First-principles data

compound; space group; case; measured; method; remark; result
pyrite-type O2Pb; -; -; O2Pb (plattnerite, P42/mnm): formation enthalpy = -277.4 kJ/mol (298.15 K); DFT-LDA; doubtful: it includes the strain energy of another functional's geometry; energy of formation -1.17 eV/atom
NaLa2TlSe4; P2/m; -; -; DFT (PBEsol); -; bulk modulus 38 GPa
AsCoPd5; P4/mmm; neutral missing Pd atom (12-fold site), 28-atom host supercell; -; PBEsol+DMFT; -; "largest lasting moment of a d shell in the paramagnet 1.944 μB; largest instantaneous moment of a d shell 2.018 μB"
Co7Ge6Zr4; Im-3m; Cd-on-Zr substitution, 1 out of 8; -; r2SCAN meta-GGA; doubtful: the average over energy may be far from the value at the Fermi level itself, and can even change the other way; density of states within about 0.4 eV of the Fermi level 0.427 states/eV per atom